DFT results

compound	symmetry	case	theory	result
MnCuInAl	No. 99	-	SevenNet-0 (machine-learned potential)	bulk modulus 87 GPa
CoNiB2	Amm2	(010) surface, 8.6 Å film	PBE	work function 4.88 eV